{"compound": "Mg2ZnMoO6", "space_group": "R3", "method": "r²SCAN", "remark": "signs depend on the cell's orientation", "linear EO (Pockels) coefficient r33 [pm/V]": -20.7, "linear EO (Pockels) coefficient r13 [pm/V]": -5.84, "linear EO (Pockels) coefficient r51 [pm/V]": -5.36, "linear EO (Pockels) coefficient r11 [pm/V]": 1.11, "linear EO (Pockels) coefficient r22 [pm/V]": -1.07, "linear EO (Pockels) coefficient r41 [pm/V]": -0.06}